First-principles data

formula  space group  system  functional  remark  result
bilayer van der Waals heterostructure of HfSe2 on GaSe in the antiparallel AbbA BaC configuration  -  atomic planes listed from the bottom, A/B/C for anions, layers strained to share one in-plane unit cell  rev-vdW-DF2 with spin-orbit coupling  not checked against measurements  Ev(Γ) vs. top-surface vacuum level -5.541 eV; layer-projected weight of the valence band maximum (VBM) on layer 1 from the bottom 0.00 %; layer-projected weight of the valence band maximum (VBM) on layer 2 from the bottom 100 %; CBM energy at the M point referenced to the top-surface vacuum level -5.158 eV; layer-projected weight of the conduction band minimum (CBM) on layer 1 from the bottom 1 %; layer-projected weight of the conduction band minimum (CBM) on layer 2 from the bottom 99 %
Ir(111), with a quarter layer of O in fcc hollows (2×2)  -  C atom (bonded to 2 H and 2 C; 4.1 Å above the adsorbate-free surface's top heavy atom) of intact adsorbed Ru(EtCp)2, coverage 0.98 per nm²  r²SCAN ΔSCF on r²SCAN+rVV10 geometries  not checked against measurements; partly dissociated, with a bond stretched by over 18%; the hole is probably overscreened in this small cell; a charge-transfer final state, so the main line may lie higher  core-level C 1s binding-energy shift (relative to C bonded to 2 H and 2 C in gaseous Ru(EtCp)2, after adding the adsorbate-free surface's work function) 1.12 eV; final-state (screening) part of the C 1s shift (relative to C bonded to 2 H and 2 C in gaseous Ru(EtCp)2, after adding the adsorbate-free surface's work function) -0.88 eV
amorphous Ga-Zn oxide (Ga:Zn = 1:1)  -  Ga atom (neighbours O at 1.86, 1.92 and 1.93 Å; nearest metal Zn at 2.87 Å; 1.84 Å from the defect) with the most spin in its sphere at an O vacancy holding one H (charge 0; as H on metal; the missing O was bonded to 2 Ga and 2 Zn; nearest metals Ga at 1.8 Å, Ga at 1.8 Å, Zn at 2.3 Å, Zn at 2.3 Å and Zn at 3.5 Å)  HSE06 on r²SCAN geometries  not checked against measurements; a learned potential made the glass; this method's Ga and In couplings were 30 to 70% too small in two measured radicals; the isotropic part lacks core polarization; this form is never the stable one in HSE06  Fermi contact term of the ⁶⁹Ga nucleus 3051 MHz; smallest-magnitude principal component of the ⁶⁹Ga HFC tensor 2982 MHz; gallium-69 principal hyperfine parameter A of intermediate magnitude 2985 MHz; ⁶⁹Ga hyperfine coupling Azz (largest-magnitude principal value) 3184 MHz
bimolecular gas-phase exchange VOCl3 + AlH3 → VH(O)Cl2 + AlH2Cl  -  -  r²SCAN-D4//ωB97X-D3(BJ)  not checked against measurements  enthalpy of reaction at 298 K -16.5 kJ/mol
wurtzite-type Al0.75Sc0.25N substituted with magnesium on 6.25% of the cation sites and compensating nitrogen vacancies on 2.08% of the nitrogen sites  -  stress-free, one Al33Sc12Mg3N47 SQS, homogeneous ferroelectric reversal along the path through the layered-hexagonal nonpolar reference  r²SCAN+rVV10  not checked against measurements  ferroelectric switching energy barrier 90.4 meV per formula unit; energy of the switched state referenced to the as-built state, dopants staying on the same sites 9.1 meV per formula unit
bare β-Ga2O3(010)  -  C atom (in C5H7O2; bonded to H and 2 C) of reacted acetylacetone (enol) (split into C5H7O2 (on Ga) and H (on O)), coverage 0.73 per nm²  HSE06 ΔSCF on r²SCAN+rVV10 geometries  its lab check passed, but had no case like this; the surface is metastable, as it has a lower form; other products may be lower  binding energy Eb of the carbon 1s level with respect to the vacuum level of the surface without adsorbates (calibrated to one measured line) 290.67 eV
one nitrogen atom substituting for silicon in the uppermost plane of the silicon-terminated (112) face of tetragonal WSi2  -  N moves off-site on relaxation  rev-vdW-DF2  this method missed its lab check on pure metals  formation energy of substitutional N at the Si site relative to NH3(g) − 3/2 H2(g) and Si(s) 1.25 eV; energy of segregation from the corresponding site 4.4 Å deep to this site (negative if favorable) -2.67 eV
reaction [Ti(H3SiO4)(OH)(H2O)4]²⁺ + H4SiO4 ⇌ [Ti(H3SiO4)2(H2O)4]²⁺ + H2O in aqueous solution  -  ligand, in any protonation state: silicate  PBE0-D3(BJ)/SMD//B3LYP-D4 with 12 explicit outer waters  not checked against measurements, and ωB97M-V/SMD's mean absolute error on binding constants is 1.8 log units  log K value for the reaction at 25 °C -2.2
polar orthorhombic (Pca21) ZrO2 with Y on 6.25% of the cation sites, Sc on 6.25% of the cation sites and compensating vacancies on 3.12% of the O sites  -  stress-free, one quasi-random Zr28Y2Sc2O62 cell  LDA  not checked against measurements; a more distorted form of the stress-free polar phase is lower  VRH bulk modulus 217 GPa; shear modulus (Voigt–Reuss–Hill average) 87 GPa
reaction Mo((CH3)3CN)2(N(CH3)2)2(NH2)* + H* → Mo((CH3)3CN)2(N(CH3)2)(NH2)* + HN(CH3)2* on Mo/N-terminated β-Mo2N(001)  -  -  harmonic transition-state theory on RPBE//rev-vdW-DF2  -  lg(kf/s⁻¹) at 200 °C, site-normalised, unit coverages 2.3; lg(kf/s⁻¹) at 300 °C, site-normalised, unit coverages 4.2; lg(kf/s⁻¹) at 400 °C, site-normalised, unit coverages 5.7; log10 of the backward rate constant in site⁻¹ s⁻¹ at 300 °C and unit coverages -14.8
Sn2ZnLu  #129  geometry optimized at the r²SCAN level  r²SCAN + Boltzmann transport with a constant relaxation time  this method missed its lab check on Hall coefficients for a constant mean free path  initial slope dρ_H/dB of the ordinary Hall resistivity for B ∥ a at 295 K (negative if electron-like) 0.434 ×10⁻¹⁰ m³/C; RH (ordinary, B → 0, B ∥ c, T = 295 K, negative if electron-like) 0.717 ×10⁻¹⁰ m³/C; direction-averaged initial slope dρ_H/dB of the ordinary Hall resistivity at 295 K (negative if electron-like) 0.528 ×10⁻¹⁰ m³/C
amorphous HfO2 with 6.7×10¹⁴ F atoms/cm²  -  reaction HfCl2* + F* + SiCl4(g) → HfCl3* + SiFCl3(g) at a top Hf atom (originally bonded to 5 F and 1 O), periodic surface cell, 1.19 nm² in area  r²SCAN+rVV10  not checked against measurements; a state may be metastable; one patch of a glass that a learned potential made; the surface is metastable, as it has a lower form  ΔE of ligand uptake -0.25 eV
NH3(aq)  -  singlet  ωB97M-V/SMD//B3LYP-D4 with no outer waters  -  IAO charge on the most negative donor atom -0.91 e; charge of the most positive hydrogen atom in the intrinsic atomic orbital basis 0.304 e
threefold-coordinated C atom (Si_3≡C•) near the interface of SiO2 on polar 4H-SiC faces  -  0.8 Å into the 4H-SiC from interface 2, the C face, (000-1), of 4H-SiC against SiO2, total charge +1, reaction: among the atoms of C-H + H in a bond of the channel, a step that breaks C-H and Si-H and forms C-H and C-Si  HSE06  one path at one site in one model; the reactants have a lower arrangement; the products have a lower arrangement; this method missed its lab check  reaction energy -0.17 eV
4H-SiC  #186  C-site W (WC), 4H polytype, C(h) site, neutral, W relaxed off-site into an interstitial-vacancy-like configuration, defect concentration 1×10²⁰ cm⁻³, T = 300 K, RTA  r²SCAN + T-matrix and Boltzmann transport  this method missed its lab check  vibrational frequency below which modes carry 50% of the phonon heat flux 2.1 THz; MFP at the 50% point of the phonon thermal conductivity accumulation function 900 nm
rutile SnO2  -  Sn-site Y (YSn)  r2SCAN  -  Q_Bader(Y), q = -1 2.27 e